We ran PBEsol on r2SCAN geometries on amorphous Ta₄N₅ with one Ta atom replaced by Zn (mean value over the sites sampled) (remark: not checked against measurements; a learned potential made the glass) and found that its E_sub with μ_Zn and μ_Ta set to the bulk elements is 2.15 eV.
When epsilon-Cu₃Sn in Pmmn (r²SCAN meta-GGA geometry, axes labelled b, c, a from longest to shortest) is calculated with PBEsol + Boltzmann transport with a constant mean free path (remark: the same calculation in r2SCAN missed its lab check), the Hall carrier concentration n_H at 295 K (from the magnitude of the mean R_H) is 4.79 ×10²² cm⁻³ and the Hall mobility at 295 K normalized to a 1 nm mean free path is 1.34 cm2/V·s.
When the reaction C4H9S* → C4H8 + S* + H* at a full inhibitor layer of butanethiol (bound by BuSH + OH* → C4H9S* + H2O; 4.1 per nm²) on W native oxide, modeled as a-WO₃ with 4.1 OH/nm² (in-plane cell area 1.46 nm²) is calculated with r2SCAN+rVV10 (remark: one patch of a glass that a learned potential made), the length of the H-O bond created by the reaction, measured in the product is 0.96 angstrom.
When (cyclopentadienyl)tris(dimethylamido)hafnium adsorbed on a full inhibitor layer of isopropanol (bound by iPrOH + OH* → C3H7O* + H2O; 5.0 per nm²), less one molecule per cell, on amorphous HfO2 with 6.7 OH per nm² (1.19 nm² cell) is calculated with transition-state theory on r2SCAN+rVV10 (remark: not checked against measurements; one patch of a glass that a learned potential made; with estimated vibrations), the log10 of the molecular desorption rate constant in s⁻¹ at 150 °C is 12.2.
We ran RPBE on the Ir2Si-terminated MnP-type IrSi(101) / 2.4 O atoms per nm² / Ir2Si-terminated MnP-type IrSi(101) junction (listed from the bottom up, close-packed rows parallel, the two leads aligned) (remark: the same calculation in r2SCAN missed its lab check; an idealized interface; the parted faces rebuild) and found that its work of separation W_sep at the weakest plane is 2.62 J/m2.
When a Cl atom (bonded to 3 Ru of the surface) of reacted SiCl2 (split into ClSi (on Ru) and Cl (on Ru)) on clean Ru(0001) (adsorbate coverage of 0.99 per nm²) is calculated with PBEsol ΔSCF on r2SCAN+rVV10 geometries (remark: its lab check passed, but had no case like this; other products may be lower), the Fermi-referenced Cl 2p3/2 XPS binding energy calibrated to a single measured peak is 198.92 eV.
We ran transition-state theory on rev-vdW-DF2//r2SCAN+rVV10 on the reaction [C4H7O]* + Ru(EtCp)2 → EtCp* + [C4H7O]Ru(EtCp)* (Ru(EtCp)2 = bis(ethylcyclopentadienyl)ruthenium) at a full inhibitor layer of butanal (bound by butanal → C4H7O* + ½ H2; 5.9 per nm²) on bare Mo(110) (1.54 nm² cell, gas at 10 Pa) (remark: not checked against measurements; from a constrained structure, not a true saddle; with estimated vibrations) and found that its log k (base 10, k in s⁻¹) for the surface reaction from the adsorbed state at 250 °C is -68.4.
When the gas-phase ion-pair formation e⁻ + AsBr → As⁺ + Br⁻ + e⁻ is calculated with ωB97M-V//ωB97X-D3(BJ) (remark: not checked against measurements; an atom's spin-orbit lowering may be too small), the thermochemical threshold E_th(0 K) is 8.95 eV.
When an O atom (bonded to 2 In, 1 Ga and 1 Zn; 2.01 Å from the defect) at interstitial H (charge +1; as a hydroxyl; nearest metals Zn at 2.2 Å, In at 2.5 Å, In at 2.6 Å, Ga at 2.6 Å and In at 2.7 Å) in InGaZnO₄ in the amorphous state is calculated with HSE06 on r2SCAN geometries (remark: such values missed their lab check; a learned potential made the glass), the nuclear quadrupole coupling constant C_Q of ¹⁷O is 4.57 MHz.
We ran PBE0-D3(BJ)/SMD//B3LYP-D4 with no outer waters on the aqueous conversion of [Cu(C2H3O2)(H2O)] (linear, singlet, ligand bound by 1 carboxyl O) to [Cu(C2H3O2)(H2O)3] (tetrahedral, singlet, ligand bound by 1 carboxyl O) (balanced by liquid water; ligand, in any protonation state: acetate) (remark: not checked against measurements) and found that its standard Gibbs energy change (ΔG°, 25 °C) is 32.5 kJ/mol.
We ran scalar-relativistic r2SCAN on a neutral Ne atom interacting with a neutral Ru atom in vacuum (lowest-energy spin-unrestricted solution found) (remark: spin-contaminated, so the true ground state's may differ) and found that its N_α − N_β at R = 0.5 Å is 2.
When the gas-phase dissociation PH2(NMe2)⁺ → PH2 + NMe2⁺ is calculated with ωB97M-V//ωB97X-D3(BJ) (remark: not checked against measurements; a ground state's spin is unsure; the ion is taken intact, though it has a lower isomer), the 0 K dissociation energy is 3.81 eV.
We ran r2SCAN ΔSCF on r2SCAN+rVV10 geometries on a C atom (in C2H6N; bonded to 3 H and N, and to La of the surface; C-N 1.45 Å, C-surface La 3.11 Å) of the adsorbed product of the step Hf(NMe2)4 → Hf(NMe2)3* + NMe2* on clean hexagonal La₂O₃(0001) (adsorbate coverage of 0.83 per nm²) (remark: its lab check passed, but had no case like this; the product may have lower forms; a little less sure, as it converged slowly) and found that its C 1s core ionization energy (relative to the vacuum level of the surface with no adsorbate, calibrated using one experimental peak) is 290.30 eV.
When a carbon–hydrogen defect pair (C_Si–Hᵢ) in zinc blende Si₀.₅Ge₀.₅ (an ordered alloy, charge 0, spin 1/2, about C3v symmetry, nucleus: Si with 4 Ge at 2.35 to 2.40 Å, 2.35 Å from the atom with the most spin, mean of 3 alike) is calculated with DD-PBE0 on HSE06 geometries, the net spin within the atom's Voronoi cell is 0.023 electrons.
We ran r2SCAN+rVV10//rev-vdW-DF2 on the reaction SiF* → F* + Si* on Ni/Si-terminated NiSi(010) (axes b < a < c) (remark: the same calculation in rev-vdW-DF2 missed its lab check) and found that its E_a from the adsorbed reactant is 0.84 eV.
When an interstitial Mg in organosilicate glass (SiCOH) with CH₂ making up a quarter of the inter-silicon bridges (total charge +1, E_F halfway between the band edges, sample mean over cells with the metal at each cell's lowest-energy site) is calculated with DD-PBE0 on r2SCAN geometries (remark: not checked against measurements; the glass is a bond-switching model), the solution energy relative to a free magnesium atom is -0.61 eV.
When the (1 0 0) antiphase boundary with Ir excess and displacement vector 1/2[1 1̄ 1] in CsCl-structured IrAl is calculated with DFT-PBEsol (remark: not checked against measurements), the APB energy, Al-rich limit (μ_Al of elemental Al) is 4.337 J/m2.
When the reaction Ru(EtCp)2 → C14H17Ru* + H* (by C-H scission, and then H2O leaves to the gas; Ru(EtCp)2 = bis(ethylcyclopentadienyl)ruthenium) at a full inhibitor layer of acetic acid (bound by AcOH + OH* → C2H3O2* + H2O; 5.6 per nm²), less one molecule per cell, on Cu₂O(100) with 5.6 bridging OH/nm² (model of native copper oxide) (at a gas pressure of 10 Pa, in a 1.43 nm² simulation cell) is calculated with transition-state theory on rev-vdW-DF2//r2SCAN+rVV10 (remark: not checked against measurements; with estimated vibrations), the activation energy of the reaction from the adsorbed state, from the local Arrhenius slope at 250 °C is 1.83 eV, the log k (base 10, k in s⁻¹) for the surface reaction from the adsorbed state at 250 °C is -4.8, the base-10 logarithm of the reverse rate coefficient in s⁻¹ at 250 °C is 8.1, the Arrhenius activation energy for desorption of the gaseous product at 250 °C is 0.83 eV, the log10 of the desorption rate constant of the gaseous product in s⁻¹ at 250 °C is 8.5 and the log10 of the reaction probability at 250 °C is -18.4.
When the initial uptake of (benzene)(1,3-cyclohexadiene)ruthenium after the inhibitor aniline (100 Pa; a layer with a one-molecule gap in each cell wherever it stays) on bare TiN(100) versus amorphous Si3N4 with 4.3 NH2 and 4.3 NH per nm² (precursor at 10 Pa) is calculated with transition-state theory on rev-vdW-DF2//r2SCAN+rVV10 (no better than guessing on published processes) (remark: this method missed its lab check on sticking probabilities; first steps on ideal surfaces, not a film's selectivity; one patch of a glass that a learned potential made; the limits are for a further step that takes 1 s or no time; the slab has a lower form; this approach missed its lab check on selectivity; uptake on Si3N4 may be too low; uptake on TiN(100) is rough), the lower bound of log10 of the TiN(100)-to-Si₃N₄ uptake-rate ratio at 150 °C is -13.2, the lower bound of log10 of the TiN(100)-to-Si₃N₄ uptake-rate ratio at 250 °C is -10.7, the lower bound of log10 of the TiN(100)-to-Si₃N₄ uptake-rate ratio at 350 °C is -9.0, the upper bound on log10(r_TiN(100)/r_Si₃N₄) at 150 °C is -7.4, the upper bound on log10(r_TiN(100)/r_Si₃N₄) at 250 °C is -3.3 and the upper bound on log10(r_TiN(100)/r_Si₃N₄) at 350 °C is -1.6.
We ran DFT-r2SCAN on an O atom (bonded to 2 In and 1 Zn; to 3 In and 1 Zn without the defect; 3.18 Å from the defect) at interstitial H (charge -1; as H on metal; nearest metals Ga at 1.6 Å, Zn at 2.1 Å, Zn at 3.0 Å, In at 3.2 Å and Zn at 3.3 Å) in amorphous multicomponent oxide with In, Ga and Zn cations in a mole ratio of 1:1:2 (remark: not checked against measurements; a learned potential made the glass; usually not the lowest form at this charge; includes a lasting rearrangement of the glass; without the cell's charged background, about 0.2 eV higher per unit of positive charge; with the core hole its sign may differ) and found that its O 1s BE shift (initial state only) vs. mean O BE of the defect-free film is -0.63 eV and its change in the atom's initial-state O 1s binding energy on introducing the defect is 0.08 eV.
When a Zn atom (with a share of the trapped electrons; neighbours O at 1.91, 1.99 and 2.10 Å; nearest metal Zn at 2.42 Å; 1.83 Å from the defect) at an O vacancy (charge 0; the missing O was bonded to 1 In and 3 Zn; nearest metals Zn at 1.5 Å, Zn at 1.7 Å, Zn at 1.8 Å, In at 2.3 Å and Zn at 3.3 Å) in amorphous In-Ga-Zn oxide (In:Ga:Zn = 1:1:4) is calculated with LAK on r2SCAN geometries (remark: such values missed their lab check; a learned potential made the glass), the ⁶⁷Zn NQCC (C_Q) is 21.1 MHz and the quadrupolar asymmetry is 0.79.
When iron substituting for zirconium in monoclinic ZrO₂ in P2₁/c (charge 0, spin 2, about C1 symmetry, nucleus: Zr with 7 O at 2.04 to 2.27 Å, 3.15 Å from the atom with the most spin) is calculated with DD-PBE0 on HSE06 geometries (remark: the ground state is unsure), the net spin within the atom's Voronoi cell is 0.002 electrons.
We ran ωB97M-V/SMD//B3LYP-D4 on the aqueous reaction Al(OH)₂(H₂O)-OSi(OH)₃ + H₃PO₄ (Al–O cleavage, Al silicate cluster model) (3 additional explicit water molecules, 1 M etchant, pathway in which the metal first binds the incoming group) (remark: this method missed its lab check; the metal has fewer neighbors than in many solids, so may react far more easily than its film; the metal may hold too few waters; ωB97M-V's barriers on metals are below measured ones; forms with a further bridge, which can be much lower, were left out) and found that its maximum Gibbs energy rise from the reactants or any minimum to a later transition state at 25 °C is 41.7 kJ/mol and its log10 of the pseudo-first-order Eyring rate constant per bond in s⁻¹ at 25 °C and 1 mol/L etchant is 5.5.
When the reaction Ru(tmm)(CO)3 → Ru(tmm)(CO)2* + CO (Ru(tmm)(CO)3 = tricarbonyl(trimethylenemethane)ruthenium) at a full inhibitor layer of (dimethylamino)trimethylsilane (bound by SiMe3(NMe2) + H* → SiC3H9* + C2H7N; 2.8 per nm²), less one molecule per cell, on amorphous SiO₂ with 4.1×10¹⁴ OH/cm² (at a gas pressure of 10 Pa, in a 1.45 nm² simulation cell) is calculated with transition-state theory on HSE06-D3(BJ)//r2SCAN+rVV10 (remark: not checked against measurements; one patch of a glass that a learned potential made; the slab has a lower form; with estimated vibrations), the activation energy of the reaction from the adsorbed state, from the local Arrhenius slope at 250 °C is 1.85 eV, the log k (base 10, k in s⁻¹) for the surface reaction from the adsorbed state at 250 °C is -5.9, the base-10 logarithm of the reverse rate coefficient in s⁻¹ at 250 °C is 8.1, the Arrhenius activation energy for desorption of the gaseous product at 250 °C is 0.25 eV, the log10 of the desorption rate constant of the gaseous product in s⁻¹ at 250 °C is 12.8 and the log10 of the reaction probability at 250 °C is -18.4.
We ran RPBE ΔSCF on r2SCAN+rVV10 geometries on a C atom (bonded to 2 H and 2 C; one of 2 alike) of intact adsorbed tricarbonyl(1,3-cyclohexadiene)ruthenium on bare TiN(100) (coverage 0.86 per nm²) (remark: its lab check passed, but had no case like this; the hole is probably overscreened in this small cell; a charge-transfer final state, so the main line may lie higher) and found that its Fermi-referenced C 1s XPS binding energy calibrated to a single measured peak is 285.64 eV.
We ran scalar-relativistic MP2 on a neutral Al atom interacting with a neutral Ba atom in vacuum (vs. E_cm, classical scattering on the repulsive part of V(r), lowest state found) (remark: not checked against measurements) and found that its cross section for momentum transfer at an energy of 100 eV is 4.63 Å², its cross section for momentum transfer at an energy of 300 eV is 2.54 Å² and its cross section for momentum transfer at an energy of 1000 eV is 1.25 Å².
We ran r2SCAN+rVV10 on a Si atom (bonded to 4 Cl) of intact adsorbed SiCl4 on clean RuAl(110) surface (adsorbate coverage of 1.00 per nm²) (remark: at best metastable, as a reacted form is lower) and found that its distance from Si to its nearest bonded Cl neighbour is 2.01 angstrom, its max. Si-Cl bond distance is 2.05 angstrom and its perpendicular height above the outermost heavy atom of the adsorbate-free substrate is 3.6 angstrom.
When the aqueous reaction H2O + GeF3(SiH3) → GeF3(OH) + SiH4 (undissociated molecules at 1 mol/L in pure water, no explicit solvent) is calculated with ωB97M-V/C-PCM//B3LYP-D4 (remark: checked against only a few measurements), the reaction Gibbs energy Δ_rG at 25 °C is 4.0 kJ/mol.
When rock salt GaN with Ca on 4.17% of the cation sites and Si on 4.17% of the cation sites (stress-free, one quasi-random Ga44Ca2Si2N48 cell) is calculated with r2SCAN+rVV10 (remark: not checked against measurements), the a-axis lattice constant is 4.230 angstrom.
We ran HSE06 on r2SCAN+rVV10 geometries on Te substituting for Hf at the 180° domain wall on (010) in ferroelectric orthorhombic (Pca2_1) Hf₀.₅Zr₀.₅O₂ (Pbca-type DW (tetragonal-mode reversal, no polar-layer shift), alternating (001) cation planes, charge state 0, defect site (0, 0, 0) of the nonpolar parent, 53 Å² of DW per defect) (remark: not checked against measurements) and found that its defect–wall interaction energy, with attraction counted as positive is 0.036 eV and its absolute difference in defect energy between the two domains is 0.001 eV.
When a parallel bilayer of InSe sliding from AbbA BccB to AbbA CaaC stacking (at -1% biaxial strain, sites lettered from the bottom, anions in capitals) is calculated with r2SCAN+rVV10 (remark: this method missed its lab check), the domain wall (DW) width (shear type, Frenkel-Kontorova estimate) is 3.73 nm.
When the gas-phase DEA channel Ni(CO)₃(PH₃) + e⁻ → Ni(CO)₃⁻ + PH₃ is calculated with PBE0-D3(BJ)//ωB97X-D3(BJ) (remark: not checked against measurements; the double hybrid and the other functionals disagree), the thermochemical threshold E_th(0 K) is -0.23 eV.